{"formula": "Y4Te3S", "sg": "R-3m", "xc": "r2SCAN+rVV10", "ratio of absorption cross-section to particle volume for a small sphere suspended in water at wavelengths of 400 to 700 nm [μm²/μm³]": 31, "ratio of absorption cross-section to particle volume for a small sphere suspended in water at wavelengths of 700 to 1350 nm [μm²/μm³]": 8.8}
{"formula": "monoclinic C10H14N2O4Se", "sg": "P2_1", "xc": "r2SCAN + SOC", "r2SCAN+SOC band gap [eV]": 3.14}